Formula & Theory & Remark & Standard deviation over sites of the Fermi level, counted upwards from the conduction band minimum, at which the ion takes two electrons and parts into a neutral O vacancy and a distant ion (charge +1) [eV] \\
\hline
Cl_O in amorphous In-Ga-Zn-O (In:Ga:Zn = 3:2:1) & r2SCAN & a learned potential made the glass; not checked against measurements; some of the neutral vacancies are shallow in r2SCAN, and may ionise in a larger cell & 0.29 \\
F_O in amorphous In-Ga-Zn-O (In:Ga:Zn = 10:1:1) & HSE06 (relaxed in HSE06) & a learned potential made the glass; not checked against measurements; the sites that gave a value needn't be typical; some of the neutral vacancies are shallow in r2SCAN, and may ionise in a larger cell & 0.28 \\